DFT results

LAK on r2SCAN geometries gives an O atom (bonded to 1 In, 1 Ga and 1 Zn; 3.10 Å from the defect) at an O vacancy (charge 0; the missing O was bonded to 2 In and 1 Ga; nearest metals In at 2.4 Å, In at 2.5 Å, Ga at 3.1 Å, Ga at 3.4 Å and In at 3.5 Å) in a-InGaZnO4 at a low density of 5.24 g/cm³ (remark: such values missed their lab check; a learned potential made the glass) a C_Q (e²qQ/h) of ¹⁷O of 5.01 MHz.